Calculations on Hf substituting for Ta in TaV2Si6 (C222) (1 in 4) with r²SCAN yield a substitution energy of 0.27 eV.

With GGA-PBEsol, we obtain for As<sub>S</sub> in LaAuSTe (Pbcm) (on 1 of 8 sublattice sites) a substitution energy of 2.02 eV.

Calculations on N<sub>O</sub> (4-fold site) in HgWO<sub>4</sub> (mercury tungstate) (C2/c) (on 1 of 16 sublattice sites) with r²SCAN yield a substitution energy of 4.25 eV.

With rVV10, we obtain for Cd<sub>Bi</sub> (site 2 of 2) in GeBi<sub>4</sub>Te<sub>7</sub> (P-3m1) (on 1 of 12 sublattice sites) a substitution energy of 0.48 eV.

With r²SCAN, we obtain for Hf<sub>Y</sub> (10-fold site) in Y<sub>2</sub>NiGe<sub>6</sub> (Pm) (on 1 of 8 sublattice sites) a substitution energy of 1.19 eV.

With SevenNet-0 (machine-learned potential), we obtain for Al substituting for Ge (site 1 of 6) in Ge3Si (R3m) (1 in 24) a substitution energy of 0.05 eV.

With SevenNet-l3i5+D3(BJ) (machine-learned potential), we obtain for As<sub>Se</sub> (site 5 of 8) in Ga<sub>3</sub>AlSe<sub>4</sub> (P3m1) (on 1 of 24 sublattice sites) a substitution energy of 1.27 eV.

Calculations on Se<sub>As</sub> in In<sub>2</sub>PAs (P4/mmm) (on 1 of 8 sublattice sites) with LDA (remark: doubtful: it includes the strain energy of another functional's geometry) yield a substitution energy of -1.08 eV.

Calculations on a selenium atom occupying a ruthenium lattice site in Ba2LaRuO6 (R-3) (on 1 of 4 sublattice sites) with TM (remark: not the ground state; doubtful: it includes the strain energy of another functional's geometry) yield a substitution energy of 0.87 eV.

With r²SCAN, we obtain for Si substituting for As (site 1 of 4) in Ga2AlAs2Sb (P3m1) (1 in 12) a substitution energy of 1.37 eV.

Calculations on a rubidium atom occupying a cesium lattice site (8-fold site) in Cs3MnH5 (I4/mcm) (on 1 of 12 sublattice sites) with r²SCAN yield a substitution energy of 0.07 eV.

Calculations on Rb<sub>Ba</sub> in BaMgLaRuO<sub>6</sub> (I-4) (on 1 of 4 sublattice sites) with r²SCAN (remark: not the ground state) yield a substitution energy of 4.57 eV.